First-principles data

Calculations on Sc4Ir3Hg2 (space group I4/mmm, No. 139) (along: 0 0 1) with r²SCAN yield an ideal tensile strength σ_ideal of 8.2 GPa and an elongation at peak tensile stress of 13 %.